First-principles data

Calculations on InLiO (space group P4/mmm, tetragonal) (under 2.5 GPa pressure) with DFT-PBE yield a density of electronic states g(E) within roughly 0.2 eV on either side of the Fermi level of 0.140 states/eV per atom.

With DFT-PBEsol, we obtain for D0a NbNi3 a density of electronic states g(E) within roughly 0.2 eV on either side of the Fermi level of 0.642 states/eV per atom.

With AM05, we obtain for TaMo2 (space group Fmmm, orthorhombic) a density of electronic states g(E) within roughly 0.2 eV on either side of the Fermi level of 0.513 states/eV per atom and a Fermi velocity averaged over the Fermi surface of 7.648 10⁵ m/s.

Calculations on Ni3Cu3Sn2 (space group R3m, rhombohedral) (under 20 GPa pressure) with rev-vdW-DF2 yield a density of electronic states g(E) within roughly 0.2 eV on either side of the Fermi level of 0.401 states/eV per atom.

With SCAN, we obtain for Co2Ni2VGe (space group P3m1, trigonal) (under 5 GPa pressure) a density of electronic states g(E) within roughly 0.2 eV on either side of the Fermi level of 0.899 states/eV per atom.

Measurements on Ni (fcc, Fm-3m) find an ordered moment of 0.6 μB (for Ni, 0 K, neutron diffraction). With PBEsol+SOC, we obtain for Ni (nickel) (space group I4/mmm, tetragonal) a density of electronic states g(E) within roughly 0.2 eV on either side of the Fermi level of 1.414 states/eV per atom, a Fermi velocity averaged over the Fermi surface of 3.052 10⁵ m/s and a largest single-site spin moment (m_max) of 0.594 μB.

Calculations on GdYSi4 (space group I-4m2, tetragonal) with WC yield a density of electronic states g(E) within roughly 0.2 eV on either side of the Fermi level of 0.475 states/eV per atom, a spin polarization near the Fermi level of -13.69 % and a largest single-site spin moment (m_max) of 6.877 μB.

Calculations on NiMn2Zn (space group P4/mmm, tetragonal) with DFT-PBEsol yield a density of electronic states g(E) within roughly 0.2 eV on either side of the Fermi level of 0.587 states/eV per atom, a Fermi velocity averaged over the Fermi surface of 2.925 10⁵ m/s, a spin polarization near the Fermi level of -44.53 %, a Hill shear modulus of 63.15 GPa, a VRH Young's modulus of 165.8 GPa and an elastic stiffness constant C11 of 284.4 GPa.

With DFT (LDA), we obtain for ZrTi3N4 (space group R-3m, rhombohedral) a density of electronic states g(E) within roughly 0.2 eV on either side of the Fermi level of 0.405 states/eV per atom.

With DFT (r2SCAN), we obtain for Rb2ZnPtCl6 (space group P-3m1, trigonal) (remark: doubtful: a missing or small moment may come from starting with too little spin, or none) a density of electronic states g(E) within roughly 0.2 eV on either side of the Fermi level of 0.767 states/eV per atom.

Calculations on Mn3Ir (space group P6_3/mmc, hexagonal) ([1-100]–[0001] shear strain: +5.4%) with DFT (r2SCAN) yield a density of electronic states g(E) within roughly 0.2 eV on either side of the Fermi level of 1.087 states/eV per atom.

With rev-vdW-DF2, we obtain for PtMoTe4 (space group P-6m2, hexagonal) (-1% equibiaxial strain in (0001)) a density of electronic states g(E) within roughly 0.2 eV on either side of the Fermi level of 0.419 states/eV per atom and an average in-plane normal stress (+ tensile, − compressive) of -0.642 GPa.

Calculations on TaOS (space group Cmmm) (on the lattice of TaOSe) with DFT (r2SCAN) yield a density of electronic states g(E) within roughly 0.2 eV on either side of the Fermi level of 0.426 states/eV per atom.

With DFT (LDA), we obtain for C15 ScAl2 a density of electronic states g(E) within roughly 0.2 eV on either side of the Fermi level of 0.604 states/eV per atom.

With DFT (r2SCAN), we obtain for Si4GeSn3 (space group P2) (-3% biaxial strain in the (001) plane) a density of electronic states g(E) within roughly 0.2 eV on either side of the Fermi level of 0.025 states/eV per atom, an energy relative to the unstrained structure of 18.34 meV atom⁻¹ and an average in-plane normal stress (+ tensile, − compressive) of -3.978 GPa.

With DFT (LDA), we obtain for rutile WO2 (space group P42/mnm) a density of electronic states g(E) within roughly 0.2 eV on either side of the Fermi level of 0.266 states/eV per atom.

With DFT-PBEsol, we obtain for rutile vanadium dioxide (uniaxially strained by +1% along [001]) a density of electronic states g(E) within roughly 0.2 eV on either side of the Fermi level of 0.502 states/eV per atom, a spin polarization near the Fermi level of 92.33 %, a largest single-site spin moment (m_max) of 1.011 μB, an energy relative to the unstrained structure of 1.026 meV atom⁻¹ and a longitudinal stress in uniaxial tension (+) or compression (−) of 3.492 GPa.

With vdW-DF-cx, we obtain for Hf2MoN3 (space group Immm) (at 12 GPa) a density of electronic states g(E) within roughly 0.2 eV on either side of the Fermi level of 0.351 states/eV per atom.

Calculations on LaAg2 (space group P6/mmm, hexagonal) (fixed LaCu2 cell) with WC yield a density of electronic states g(E) within roughly 0.2 eV on either side of the Fermi level of 0.575 states/eV per atom and a Fermi velocity averaged over the Fermi surface of 5.734 10⁵ m/s.

Calculations on ZrNiAl (space group P-62m, hexagonal) with DFT-PBE yield a density of electronic states g(E) within roughly 0.2 eV on either side of the Fermi level of 0.544 states/eV per atom.

With DFT-PBE, we obtain for HfCrFe2 (space group P4/mmm, tetragonal) (uniaxial [001] strain of -3.6%, laterally clamped) a density of electronic states g(E) within roughly 0.2 eV on either side of the Fermi level of 1.226 states/eV per atom, a Fermi velocity averaged over the Fermi surface of 1.911 10⁵ m/s, an energy relative to the unstrained structure of 19.24 meV atom⁻¹ and a longitudinal stress in uniaxial tension (+) or compression (−) of -12.19 GPa.

Calculations on TiMoC (space group P3m1, trigonal) (+1.2% equibiaxial strain in (10-10)) with DFT-PBE (remark: doubtful: the cells may differ in a second way, such as a distortion that only some of them made, so their differences needn't come from the stated change) yield a density of electronic states g(E) within roughly 0.2 eV on either side of the Fermi level of 0.496 states/eV per atom, a Fermi velocity averaged over the Fermi surface of 2.432 10⁵ m/s, an energy relative to the unstrained structure of 0.428 meV atom⁻¹ and an average in-plane normal stress (+ tensile, − compressive) of 2.989 GPa.

With DFT-PBEsol, we obtain for Sr2RuNbO6 (space group P4/mmm, tetragonal) (uniaxial [001] strain of +2%, laterally clamped) a density of electronic states g(E) within roughly 0.2 eV on either side of the Fermi level of 0.261 states/eV per atom, a spin polarization near the Fermi level of -28.40 %, a largest single-site spin moment (m_max) of 0.678 μB, an energy relative to the unstrained structure of 4.328 meV atom⁻¹ and a longitudinal stress in uniaxial tension (+) or compression (−) of 5.903 GPa.

With DFT (LDA), we obtain for LaBiFe2O6 (space group R3) a density of electronic states g(E) within roughly 0.2 eV on either side of the Fermi level of 0.574 states/eV per atom, a spin polarization near the Fermi level of -49.41 % and a largest single-site spin moment (m_max) of 3.665 μB.

With DFT-PBE, we obtain for MnCoNiSi (space group F-43m) a density of electronic states g(E) within roughly 0.2 eV on either side of the Fermi level of 0.925 states/eV per atom, a Fermi velocity averaged over the Fermi surface of 2.895 10⁵ m/s, a spin polarization near the Fermi level of -46.57 % and a largest single-site spin moment (m_max) of 3.119 μB.

With PW91, we obtain for NaSr2OsS6 (space group Fm-3m, cubic) a density of electronic states g(E) within roughly 0.2 eV on either side of the Fermi level of 0.892 states/eV per atom.

With DFT (r2SCAN), we obtain for a two-dimensional structure of TaTeSe (uniaxial strain of +2.4% in the sheet plane, transverse to the shortest primitive vector) a density of electronic states g(E) within roughly 0.2 eV on either side of the Fermi level of 0.856 states/eV per atom, an energy relative to the unstrained structure of 5.095 meV atom⁻¹ and a uniaxial membrane stress (negative in compression) of 1.972 N/m.

With DFT-PBEsol, we obtain for Sn4Ge3Si3 (space group Imm2, orthorhombic) (remark: doubtful) a density of electronic states g(E) within roughly 0.2 eV on either side of the Fermi level of 0.063 states/eV per atom.

With LDA (VWN), we obtain for SnPt2Se6 (space group P-3m1, trigonal) (+3% equibiaxial strain in (0001)) a density of electronic states g(E) within roughly 0.2 eV on either side of the Fermi level of 0.176 states/eV per atom.

Calculations on Mg6Zn2GaN (space group P4/mmm, tetragonal) with PBE+D3 (remark: doubtful) yield a density of electronic states g(E) within roughly 0.2 eV on either side of the Fermi level of 0.442 states/eV per atom.

With DFT-PBE, we obtain for fluorite-type PtSn2 (space group Fm-3m) (-1.6% biaxial strain in the (001) plane) a density of electronic states g(E) within roughly 0.2 eV on either side of the Fermi level of 0.360 states/eV per atom, a Fermi velocity averaged over the Fermi surface of 8.720 10⁵ m/s, an energy relative to the unstrained structure of 4.119 meV atom⁻¹ and an average in-plane normal stress (+ tensile, − compressive) of -1.975 GPa.

With DFT (r2SCAN), we obtain for LiRh (space group P-6m2, hexagonal) a density of electronic states g(E) within roughly 0.2 eV on either side of the Fermi level of 0.735 states/eV per atom and a Fermi velocity averaged over the Fermi surface of 4.571 10⁵ m/s.